Simulation summary

C1 Cr2 O4 Ti2 Zr1 (Imm2) by MS-PBEl (remark: doubtful) → density of states within about 0.2 eV of the Fermi level 0.439 states/eV per atom, spin polarisation near the Fermi level 2.08 %, largest spin moment on one atom 2.950 μB
Fe5 Ta3 (R32) by LAK → density of states within about 0.2 eV of the Fermi level 0.634 states/eV per atom, spin polarisation near the Fermi level -18.93 %, largest spin moment on one atom 2.590 μB
WOs3 (Pmmn) by HSE12s+SOC → density of states within about 0.2 eV of the Fermi level 0.698 states/eV per atom
Hf2 S5 Ta1 Te1 (P3m1) by rVV10 → density of states within about 0.2 eV of the Fermi level 0.386 states/eV per atom
Pd1 Y1 (Cmcm) by DFT (PBEsol) → density of states within about 0.2 eV of the Fermi level 0.675 states/eV per atom, mean Fermi velocity 4.671 10⁵ m/s, shear modulus (Hill average) 30.17 GPa, Young's modulus (Hill average) 81.56 GPa, Poisson's ratio (Hill average) 0.352, longitudinal speed of sound in a polycrystal 4.192 km/s
FeCu2Au (R-3m) by optPBE-vdW → density of states within about 0.2 eV of the Fermi level 0.644 states/eV per atom, mean Fermi velocity 4.463 10⁵ m/s, spin polarisation near the Fermi level -49.87 %, largest spin moment on one atom 2.703 μB
Na2LiNiH6 (Fm-3m), at 9 GPa by DFT (LDA) → density of states within about 0.2 eV of the Fermi level 0.254 states/eV per atom
Heusler TiRu2Ga (Fm-3m) by DFT (r2SCAN) → density of states within about 0.2 eV of the Fermi level 0.823 states/eV per atom, mean Fermi velocity 3.459 10⁵ m/s, shear modulus (Hill average) 99.94 GPa, Young's modulus (Hill average) 262.2 GPa, elastic constant C11 345.1 GPa, elastic constant C12 175.3 GPa